At the GGA-PBEsol level, Ta2SiGe3 (Amm2, No. 38) shows an E_form of -0.32 eV atom⁻¹.

According to GGA-PBEsol, Ti3Cu2O (P4132, No. 213) has an E_form of -1.03 eV atom⁻¹.

At the GGA-PBEsol level, Sr2CrReO6 (Fm-3m, No. 225) (remark: doubtful) shows an E_form of -2.39 eV atom⁻¹.

At the GGA-PBEsol level, KAgRuCl6 (P312) shows an E_form of -0.88 eV atom⁻¹.

At the GGA-PBEsol level, CaSn2Se3 (C2/m, No. 12) (remark: doubtful: it relaxed to a cell whose proportions differ from the given one's by over 8%) shows an E_form of -0.95 eV atom⁻¹.

According to GGA-PBEsol, Y2SSe2 (Immm) has an E_form of -1.96 eV atom⁻¹.

At the MS-PBEl level, Ni8SnAs2 (P-1, No. 2) (remark: doubtful: it includes the strain energy of another functional's geometry) shows an E_form of -0.21 eV atom⁻¹.

According to r²SCAN+D4+SOC, Au4Ag2LiCd2 (Cm, No. 8) (remark: doubtful: it includes the strain energy of another functional's geometry) has an E_form of -0.23 eV atom⁻¹.

At the BLYP level, tetragonal Heusler MnRh2Sb (remark: doubtful: it includes the strain energy of another functional's geometry) shows an E_form of -0.13 eV atom⁻¹.

At the r²SCAN level, Sc3Hf2NbN6 (C2/m) shows an E_form of -1.99 eV atom⁻¹.

At the GGA-PBEsol level, CaAuInGa (Cmc21, No. 36) shows an E_form of -0.60 eV atom⁻¹.

According to GGA-PBEsol, Hg2Zn2STe3 (Cm, No. 8) has an E_form of -0.28 eV atom⁻¹.